First-principles data

formula	space group	system	measured	method	result
AlGaInP₃	P3m1	-2.25% uniaxial deformation along [11̄00]	-	GW (G0W0@PBE)	calculated direct band gap 1.599 eV
In2AlGaN4	P3m1	+1.6% uniaxial strain along [11-20]	-	GFN1-xTB (tight binding)	mean atomic volume 15.0 A^3/atom
hcp copper	P6₃/mmc	-	Cu (Fm-3m): shear modulus = 44.1 GPa (291 K), Young's modulus = 129.8 GPa (isotropic)	MACE-MPA-0 (machine-learned potential)	modulus of rigidity (Hill average) 46.20 GPa; Hill-averaged Young's modulus 124.0 GPa; stiffness matrix element C11 200.0 GPa; stiffness matrix element C12 117.8 GPa; stiffness matrix element C13 75.38 GPa; stiffness matrix element C33 235.4 GPa
GeHfS₈Ti₂	Pmm2	-	-	r2SCAN+rVV10	me* 0.99 m_0